{"compound": "Zr2Ti3Co2", "space_group": "C2/m", "method": "r²SCAN", "Zr 4d PDOS at E_F (states/eV/Zr atom)": 1.06, "Ti 3d PDOS at E_F (states/eV/Ti atom)": 0.85, "Co 3d PDOS at E_F (states/eV/Co atom)": 0.63}
{"compound": "magnesium nickel gallium oxide (MgNiGa4O8)", "space_group": "R3m", "method": "r2SCAN+U", "hull distance [meV atom⁻¹]": 30, "mass density [g/cm3]": 5.68}